DFT results

BiBa3O5 (P2_1/c), neutral Ba-site vacancy (V_Ba) / r2SCAN+rVV10 / change of the net moment by a vacancy 0.00 μB
chalcopyrite zinc germanium arsenide / QSGW / least direct gap by QSGW 1.29 eV; vs measured: band gap 1.15 eV (chalcopyrite, 300 K)